compound  symmetry  case  method  remark  result
orthorhombic Mg₂Si₃  Pnnm, No. 58  -  r²SCAN  -  mean atomic volume 19 Å³/atom
tetragonal Zn₃Mg₂O₅  I-4m2, No. 119  -  rigid-ion Morse (force field)  -  lowest q = 0 optical phonon frequency ν_opt (minus sign if imaginary) 98.57 cm-1
tetragonal Al₄Zn₃La₂Mg  P-4m2, No. 115  -  GGA-PBEsol  -  mean atomic volume 20 Å³/atom
NbSiBi  P4/nmm  -  GGA-PBEsol  -  second-order elastic constant C33 191.3 GPa; second-order elastic constant C44 101.8 GPa; ν_VRH 0.217; vL (polycrystal) 5.042 km/s; transverse acoustic velocity vT in polycrystalline form 3.032 km/s; Debye temperature (elastic) 373.4 K
K2CsI2Br  Immm  -  PET-OMat-S (machine-learned potential)  -  mean atomic volume 48 Å³/atom
monoclinic Sr₄TeSI₂  P2/m, No. 10  -  r²SCAN  -  mean atomic volume 35 Å³/atom
zinc-blende beryllium monosulfide  -  under biaxial strain of +2% in the (110) plane  r2SCAN+D3(BJ)-ATM  -  E(ε) − E(0) 7.994 meV atom⁻¹; average of the two in-plane principal stresses (tension taken as positive) 4.369 GPa
orthorhombic NiIrMnMo  Pmmm, No. 47  -  MACE-MPA-0 (machine-learned potential)  without LO-TO splitting  highest optical phonon frequency at Γ 224 cm-1
triclinic GaRbBr₆  P1, No. 1  -  GGA-PBEsol  doubtful  directionally averaged hole effective mass (harmonic mean) 2.755 m_0
tetragonal CuAuMg₂  P4/mmm, No. 123  -  optB88-vdW  -  mean atomic volume 17 Å³/atom
tetragonal Al₃Mo₄Ti  I4/mmm, No. 139  -  EAM (force field)  without LO-TO splitting  highest optical phonon frequency at Γ 283 cm-1
Lu4SiGe3O14  R-3m  -  SevenNet-0 (machine-learned potential)  -  E_f -2.8 eV/atom